Calculated properties

Task: estimate the r²SCAN result for Na3VO8 (I-42m).
Answer: electron effective mass 3.01 electron masses

Task: estimate the r²SCAN result for Sr2ZnNAs (P21/m).
Answer: electron effective mass 0.69 electron masses

Q: What does PBEsol give for Pb3SnO6 (R-3)?
A: The electron effective mass is 1.81 electron masses.

Q: What does optB88-vdW give for SnTiO3 (P21/m) (remark: doubtful)?
A: The electron effective mass is 3.10 electron masses.

Q: What does r²SCAN give for ordered In0.2Ga0.8As (Imm2)?
A: The electron effective mass is 0.04 electron masses.

Task: estimate the r²SCAN result for Cd3ZnSe2Te2 (P3m1).
Answer: electron effective mass 0.10 electron masses

Task: estimate the PBEsol result for MgZnCd2Te3Se (Cm).
Answer: electron effective mass 0.09 electron masses

Q: What does r²SCAN give for ScNaTe2 (R3m)?
A: The electron effective mass is 0.78 electron masses.